DFT results

[DD-PBE0 on HSE06 geometries] monoclinic HfO2 (space group P21/c), interstitial Mo, charge +3, spin 1/2, about C1 symmetry, nucleus: O with 1 Mo at 2.09 Å, 3 Hf at 2.10 to 2.28 Å and 1 O at 2.40 Å, 2.09 Å from the atom with the most spin: a_iso(¹⁷O) = -4.84 MHz, uniaxial hyperfine constant b of the oxygen-17 nucleus (A∥ = a + 2b) = -4.88 MHz, e²qQ/h for ¹⁷O = -3.42 MHz, spin density integrated over the atom's Voronoi cell = 0.030 electrons
[rev-vdW-DF2 on r2SCAN+rVV10 geometries] SiO2 with an amorphous structure, reaction Si-O + H2 → Si-H + H-O of one molecule with one Si-O bond, minimum over the sampled bonds of this type (remark: barely checked against measurements; a learned potential made the glass; probably about 0.2 eV too low, to judge by coupled cluster on molecules): ETS (vs. free gas + empty glass) = 1.98 eV
[r2SCAN meta-GGA] Mg (space group P63/mmc), slip by 1/3[-1-123] on (11-22) (remark: not checked against measurements): unstable SFE with out-of-plane relaxation only = 618 mJ/m², fractional slip displacement at the energy maximum, relaxed only along the plane normal = 0.69, τ_max (relaxed only along the normal) = 5.38 GPa
[r2SCAN-D4//ωB97X-D3(BJ)] gas-phase reaction WCl5 + Si(CH3)(OSiH3)3 → W(CH3)Cl4 + SiCl(OSiH3)3, second reactant: a molecular model of a methyl; surface modeled: a low-k organosilicate (remark: not checked against measurements; strong spin-orbit coupling is left out): activation enthalpy at 298 K relative to the separated reactants on the doublet surface = 150.8 kJ mol⁻¹
[HSE06 hybrid DFT] SiO2/Si(001) interface with a nearby oxygen vacancy, 1.3 Å into the amorphous SiO2 from interface 1, total charge +1, reaction: Si-H-Si → Si-Si + H on a nearby anion (remark: one path at one site in one model; the products have a lower arrangement; not checked against measurements): activation energy of the reverse reaction = 1.54 eV, EFS − EIS = 0.73 eV
[PBE0-D3(BJ)//ωB97X-D3(BJ)] oxidative addition [Ir(Me-amd)(CO)2] + HCl → [IrH(Me-amd)Cl(CO)2] in the gas phase, Me-amd: N,N'-dimethylacetamidinate (remark: the same calculation in ωB97M-V missed its lab check on activation energies): enthalpy of activation at 298 K (singlet pathway, from separated reactants) = 39.0 kJ mol⁻¹
[RPA@PBEsol//r2SCAN+rVV10] acetic acid adsorbed on hydroxylated monoclinic ZrO2(-111), with 4.5 bridging OH per nm², not dissociated, surface concentration 0.75E14 cm-2 (remark: not checked against measurements; at best metastable, as a reacted form is lower in r2SCAN+rVV10; a bond of the surface opens): adsorption energy (negative if bound) = -1.29 eV
[ωB97M-V/SMD//B3LYP-D4 with no outer waters] reaction of [Zr(OH)4(H2O)2] with C6H8O7 in water to give [Zr(C6H5O7)(OH)(H2O)4] and H2O, ligand, in any protonation state: citrate (remark: not checked against measurements, and ωB97M-V/SMD's mean absolute error on binding constants is 8.1 log units): base-10 logarithm of the equilibrium constant at 25 °C = 11.9, standard-state reaction Gibbs free energy (25 °C) = -67.9 kJ mol⁻¹
[PBE0-D3(BJ)] gas-phase reaction Si(CH3)3(N(C(CH3)(NCH3))(CH3)) → Si(CH2)(CH3)(N(C(CH3)(NCH3))(CH3)) + CH4 (remark: the same calculation in ωB97M-V missed its lab check on main-group barriers): activation enthalpy at 298 K (one step) = 307.9 kJ mol⁻¹, activation entropy ΔS‡ at 298 K, 1 bar, one step = 2 J/(mol K)
[r2SCAN meta-GGA] hexagonal GaN, P_N-F_i complex, defect charge of +3 (remark: such values missed their lab check, which had only other elements): Ga 2p initial-state CLS (binding-energy scale, perfect-crystal reference) of one atom at a distance of 2.1 Å from the defect centre = 2.00 eV, Ga 2p initial-state CLS (binding-energy scale, perfect-crystal reference) of one atom at a distance of 2.2 Å from the defect centre = 1.65 eV, Ga 2p initial-state CLS (binding-energy scale, perfect-crystal reference) of one atom at a distance of 2.3 Å from the defect centre = 2.10 eV, Ga 2p initial-state CLS (binding-energy scale, perfect-crystal reference) of one atom at a distance of 2.9 Å from the defect centre = 1.49 eV, initial-state Ga 2p core-level binding-energy shift relative to the perfect crystal (single atom 3.5 Å from the defect center, lower value of the 2 inequivalent sites at that distance) = 1.10 eV, Ga 2p BE shift vs. defect-free bulk in the initial-state approximation (single atom 3.5 Å from the defect centre, higher-valued of 2 environments at this distance) = 1.64 eV
[r2SCAN+rVV10] Sb single atom on pristine 1T-phase TiS2 monolayer, free-standing (remark: this method missed its lab check): adsorption energy at the most stable site, relative to the isolated atom (positive = bound) = 1.53 eV, ΔETS for atom permeation, referenced to the gas-phase atom = 1.76 eV, relative energy of the deepest site (zero: Sb atom in its bulk) = 1.26 eV, transition-state energy for passing through the sheet, relative to bulk Sb = 4.55 eV
[PBEsol + dilute-defect thermodynamics with r2SCAN vibrations] Ta2Si (space group I4/mcm), interstitial Si, in an open site, not as a dumbbell, lowest such form found (remark: not checked against measurements): log₁₀ of the thermal-equilibrium defect concentration per lattice site at 400 °C at exact stoichiometry = -37.0, log10 ceq (per lattice site) at 400 °C, Si-rich by 0.2 at.% = -27.2, log10 ceq (per lattice site) at 400 °C, Ta-rich by 0.2 at.% = -50.2